An O atom (neighbours Zn at 1.99 Å (which has 4 O), In at 2.22 Å (6 O), In at 2.22 Å (3 O), In at 2.27 Å (5 O); 3.18 Å from the defect) at an O vacancy (charge +1; the missing O was bonded to 1 In and 3 Zn; nearest metals In at 2.0 Å, Zn at 2.4 Å, Zn at 2.5 Å, Zn at 2.7 Å and Zn at 3.7 Å) in amorphous In-Ga-Zn-O (In:Ga:Zn = 5:1:6) was studied in LAK on r2SCAN geometries (remark: not checked against measurements; a learned potential made the glass; this form is never the stable one in HSE06), where its one-third of the trace of the ¹⁷O hyperfine tensor equals -39.0 MHz, its smallest-magnitude principal component of the oxygen-17 hyperfine interaction equals -28.9 MHz, its intermediate-magnitude principal component of the oxygen-17 hyperfine interaction equals -28.9 MHz and its largest-magnitude principal value of the ¹⁷O hyperfine tensor equals -59.2 MHz.

an isolated system of one neutral lithium atom and one neutral iodine atom (lowest-energy state found, separate α and β spatial orbitals) was studied in scalar-relativistic PBE0 (remark: unlike r2SCAN's), where its difference between the numbers of majority- and minority-spin electrons at 0.1 Å equals 0.00.